* the reaction SiH3CH3* → CH3* + SiH3* on Si-terminated tetragonal MoSi2(112) precovered with 6.5 CH3 per nm², 1.24 nm² cell: RPBE//rev-vdW-DF2 (remark: not checked against measurements; the surface itself rearranges; the layer rearranges into a lower form than its reference; the layer rearranges into a higher form than its reference, and a lower one may exist; the layer has a lower arrangement that the search missed; may include a further rebuilding of the surface) reaction energy relative to isolated adsorbed species, without coadsorbate interactions 1.86 eV
* Si(100)-(2×1), with one H on each dimer atom, etch step (*Si)2(*SiH)SiH + F2(g) → (*Si)2SiHF + *SiHF (F2 breaking the Si-Si dimer bond; biaxially strained by -2%), 1.14 nm² cell: r2SCAN+rVV10 (remark: not checked against measurements; the molecule's second half may instead land elsewhere or escape) product energy relative to the separated reactants -7.80 eV